DFT results

rev-vdW-DF2//r2SCAN+rVV10 predicts that the reaction HfI4 → HfI3* + I* at a full inhibitor layer of ethanol (bound by EtOH → C2H5O* + ½ H2; 5.7 per nm²) on pristine Ru(0001) (1.57 nm² periodic slab model) (remark: not checked against measurements; a product has no bond to the surface, and might desorb; includes a rearrangement of the surface; other bonds change too; the inhibitors move aside, over an unknown barrier) has a reaction energy (from the separated reactants to the adsorbed products) of -3.54 eV.